First-principles data

Calculations on gallium bismuthide in Pm-3m with r²SCAN yield a volume of 25 Å³ per atom.
Calculations on HgMg3S2Te2 in P3m1 with PET-OMat-S (machine-learned potential) yield an E_form of -0.8 eV/atom.
Calculations on ordered Sn0.5Ge0.5S in Pmn21 (under +1.8% shear between [001] and [100]) with PBEsol0 yield a calculated minimum direct band gap of 2.197 eV.
Calculations on TiTaSiGe in Pmmm (+0.75% (001) biaxial strain) with PET-OMat-S (machine-learned potential) yield a volume of 16 Å³ per atom.
With PBE, we obtain for La2PtCdGe2 in P-6m2 a volume of 25 Å³ per atom.
With PBE, we obtain for NbW3SSe7 in P3m1 (remark: doubtful: it includes the strain energy of another functional's geometry) an E_form of -0.6 eV/atom.
Calculations on Ga4PAs2Sb in Pm (-3.6% biaxial strain in the (001) plane, other dimensions held) with PBE (remark: doubtful: the gap is so narrow that the bands may be crossed or inverted) yield a calculated minimum direct band gap of 0.143 eV.
With PBEsol, we obtain for Cd4HgS5 in Imm2 (+3% biaxial strain in the (001) plane, other dimensions held) (remark: without LO-TO splitting) an ω_max(Γ) of 266 cm^-1.
With r²SCAN, we obtain for CSiO4 in I41md (-1.2% [110] uniaxial strain) a volume of 9 Å³ per atom.
Calculations on IrSnO4 in Cmmm with PBE yield a net magnetization of 0.1 μB per atom.
Calculations on TaCr2MoCN3 in P3m1 with r²SCAN yield a calculated energy band gap of 0.0 eV.
With PBEsol, we obtain for InGaAl4N6 in P3m1 (P = 10 GPa) a cell length a of 3.133 Å, a c-axis length of 15.32 Å, a density ρ of 4.800 g/cm3, a mean nearest-neighbour (NN) spacing of 1.885 Å, a distance from nitrogen to the closest atom in its first coordination shell of 1.844 Å and a maximum first-shell bond length around nitrogen of 2.037 Å.